Simulation summary

revPBE predicts that TaMoN₂ (space group P-6, No. 174) has a density of states within about 0.4 eV of the Fermi energy of 0.512 states/eV per atom.
DFT-PBEsol gives a neutral Hf vacancy (site 1 of 2) in Hf3ZrC4 (space group Pmmm) (32-atom cell) a density of states within about 0.4 eV of the Fermi energy of 0.259 states/eV per atom.
DFT-PBEsol predicts that a neutral nickel-on-aluminum antisite (NiAl) in YNiAl (space group P-62m, No. 189) (27-atom cell) has a density of states within about 0.4 eV of the Fermi energy of 0.734 states/eV per atom.
DFT-PBE predicts that an ultrathin sheet of TaVSn₂S₈ has a density of states within about 0.4 eV of the Fermi energy of 0.327 states/eV per atom, a spin polarization near EF of 54.13 % and a largest atomic spin magnetic moment of 1.236 Bohr magnetons.
DFT-PBE predicts that a manganese-on-tungsten substitution (MnW) (site 2 of 3) in WGeSi (space group Amm2, No. 38) (25% Mn) has a density of states within about 0.4 eV of the Fermi energy of 0.295 states/eV per atom, a spin polarization near EF of 29.24 %, a total spin moment per cell of 0.899 Bohr magnetons and a largest atomic spin magnetic moment of 0.993 Bohr magnetons.
WC gives a neutral niobium-site vacancy (VNb) (next to 2 C and 4 N) in Nb₄CN₃ (space group Fmm2, No. 42) (24-atom cell) a density of states within about 0.4 eV of the Fermi energy of 0.329 states/eV per atom.
DFT-r2SCAN gives a magnesium-on-aluminum substitution (Mg_Al) in Al₃V₂As₃ (space group R32, No. 155) (16.7% Mg) a density of states within about 0.4 eV of the Fermi energy of 0.422 states/eV per atom, a spin polarization near EF of 20.98 %, a total spin moment per cell of 7.495 Bohr magnetons and a largest atomic spin magnetic moment of 1.937 Bohr magnetons.
optB86b-vdW predicts that Nb substituting for W (site 1 of 2) in TaW2Mo2C5 (space group P3m1) (1 in 8) has a density of states within about 0.4 eV of the Fermi energy of 0.330 states/eV per atom.
DFT-r2SCAN predicts that Hf₄N₃ (space group R3m, No. 160) (remark: doubtful) has a density of states within about 0.4 eV of the Fermi energy of 0.399 states/eV per atom.
DFT-PBE predicts that NaLiGaH₂ (space group I4mm, No. 107) has a density of states within about 0.4 eV of the Fermi energy of 0.095 states/eV per atom.
DFT-PBEsol gives GeSb₂Se₂Te₂ (space group R-3m, No. 166) a density of states within about 0.4 eV of the Fermi energy of 0.297 states/eV per atom.
DFT-PBEsol gives a neutral oxygen interstitial (Oᵢ) in τ-Zr₂Co₂₁B₆ (29-atom cell) a density of states within about 0.4 eV of the Fermi energy of 1.063 states/eV per atom, a spin polarization near EF of -43.96 %, a total spin moment per cell of 22.34 Bohr magnetons and a largest atomic spin magnetic moment of 1.483 Bohr magnetons.
DFT-PBEsol gives an indium-on-titanium substitution (InTi) in osbornite (TiN) (1 in 16) a density of states within about 0.4 eV of the Fermi energy of 0.372 states/eV per atom.
PBEsol+D3 gives In₂B₂As₃P (space group Fmm2, No. 42) a density of states within about 0.4 eV of the Fermi energy of 0.098 states/eV per atom.
DFT-PBE predicts that CsCl-type AlRh has a density of states within about 0.4 eV of the Fermi energy of 0.283 states/eV per atom.
optB88-vdW predicts that Zr substituting for Ti in TiMo3Al3 (space group R3) (1 in 5) has a density of states within about 0.4 eV of the Fermi energy of 0.788 states/eV per atom.
DFT-PBEsol predicts that I substituting for Se (next to 2 Sn and 1 Ti) in a sheet of ZrTiSnSe6 (8.33% I) has a density of states within about 0.4 eV of the Fermi energy of 0.244 states/eV per atom.
DFT-PBEsol gives a copper-on-iron substitution (CuFe) in FePtNi₆ (space group Fm-3m, No. 225) (1 in 4) a density of states within about 0.4 eV of the Fermi energy of 1.155 states/eV per atom, a spin polarization near EF of -54.45 %, a total spin moment per cell of 25.3 Bohr magnetons and a largest atomic spin magnetic moment of 2.957 Bohr magnetons.
DFT-PBEsol predicts that a cobalt-on-manganese substitution (CoMn) in MnFeNi₂ (space group P4/mmm, No. 123) (25% Co) has a density of states within about 0.4 eV of the Fermi energy of 1.048 states/eV per atom, a spin polarization near EF of -18.83 %, a total spin moment per cell of 26.85 Bohr magnetons and a largest atomic spin magnetic moment of 3.131 Bohr magnetons.
GFN1-xTB (tight binding) predicts that a neutral germanium-site vacancy (VGe) (site 2 of 6) in Ge₆Si₅C (space group P3m1, No. 156) (36-atom cell) has a density of states within about 0.4 eV of the Fermi energy of 0.288 states/eV per atom.
DFT-PBE predicts that a gallium-on-magnesium substitution (GaMg) in MgAl₃ (space group Cmmm, No. 65) (1 in 8) (remark: doubtful) has a density of states within about 0.4 eV of the Fermi energy of 0.330 states/eV per atom.
DFT (LDA) predicts that an oxygen-on-nitrogen substitution (ON) in Zr₃CN₂ (space group I4/mmm, No. 139) (25% O) has a density of states within about 0.4 eV of the Fermi energy of 0.283 states/eV per atom.
revPBE gives PdAu (space group R-3m, No. 166) (under +0.8% of biaxial strain in the (0001) plane ({111} on the underlying cubic axes)) (remark: doubtful) a density of states within about 0.4 eV of the Fermi energy of 0.623 states/eV per atom.
PBE+D3(BJ) predicts that a phosphorus-on-selenium substitution (PSe) (site 1 of 3) in SnPt₂Se₆ (space group P-3m1, No. 164) (1 in 24) has a density of states within about 0.4 eV of the Fermi energy of 0.222 states/eV per atom.